Formula  Space group  Case  Theory  Remark  Result
W$_{2}$MoReS$_{8}$  P3m1  under 2 GPa pressure  GFN1-xTB (tight binding)  doubtful: it relaxed to a cell whose proportions differ from the given one's by over 8%  electronic DOS in a window of about ±0.4 eV centered on the Fermi energy 0.221 states/eV per atom
W$_{3}$Ta$_{3}$Co$_{7}$  R3m  -  LAK  -  electronic DOS in a window of about ±0.4 eV centered on the Fermi energy 1.021 states/eV per atom
ordered CuTe$_{0.5}$Se$_{0.5}$  P$\bar{6}$m2  -  r²SCAN  -  electronic DOS in a window of about ±0.4 eV centered on the Fermi energy 0.339 states/eV per atom
ordered NiGe$_{0.125}$Si$_{0.875}$  Cm  -  LDA  -  electronic DOS in a window of about ±0.4 eV centered on the Fermi energy 0.281 states/eV per atom
ordered Hf$_{0.25}$Zr$_{0.5}$Ti$_{0.25}$Si  Pm  -3% isotropic strain within the (001) plane  r²SCAN  doubtful: the average over energy may be far from the value at the Fermi level itself, and can even change the other way  electronic DOS in a window of about ±0.4 eV centered on the Fermi energy 0.295 states/eV per atom
HfZr$_{5}$N$_{6}$  C2/m  -1% isotropic strain within the (100) plane  r²SCAN  -  electronic DOS in a window of about ±0.4 eV centered on the Fermi energy 0.291 states/eV per atom
ordered CrW$_{0.5}$Mo$_{0.5}$N$_{2}$  P3m1  P3m1 ordered phase, 14% dissimilar pairs  PBEsol  -  electronic DOS in a window of about ±0.4 eV centered on the Fermi energy 0.601 states/eV per atom
simple cubic elemental tin  -  Pm-3m starting model  revPBE  doubtful  electronic DOS in a window of about ±0.4 eV centered on the Fermi energy 0.600 states/eV per atom
Ti$_{2}$CN  Cmmm  [001]–[100] shear strain: +3.6%  PBEsol  -  electronic DOS in a window of about ±0.4 eV centered on the Fermi energy 0.312 states/eV per atom; ΔE vs. the undeformed cell 7.533 meV atom⁻¹; tangential stress 7.058 GPa
Hf$_{2}$NbTiO$_{8}$  P$\bar{4}$2m  -  r2SCAN+rVV10  doubtful: the run may have ended in a false, metastable or unconverged electronic or spin state  electronic DOS in a window of about ±0.4 eV centered on the Fermi energy 0.327 states/eV per atom; maximum local spin moment 0.000 Bohr magnetons
Hf$_{2}$TiNbN$_{4}$  Imma  Imma ordered phase, 46% dissimilar pairs  TPSS  -  electronic DOS in a window of about ±0.4 eV centered on the Fermi energy 0.366 states/eV per atom
V$_{3}$MoSe$_{6}$Te$_{2}$  Pm  -  rev-vdW-DF2  -  electronic DOS in a window of about ±0.4 eV centered on the Fermi energy 0.569 states/eV per atom; near-E$_{F}$ spin polarization -13.63 %; maximum local spin moment 0.832 Bohr magnetons